First-principles data

Q: What does r2SCAN meta-GGA give for Mg3ZnO4 (I4/mmm)?
A: The effective electron mass mn* in the direction of lowest mass is 0.33 mₑ, the largest principal value of the conduction-band effective mass tensor is 0.36 mₑ, the DOS effective mass of electrons mde is 0.34 mₑ, the energy separation to the next conduction band at the CBM is 4.75 eV, the smallest splitting between the lowest and next conduction bands near the conduction band minimum is 4.62 eV and the hole effective mass in the lightest direction is 0.57 mₑ.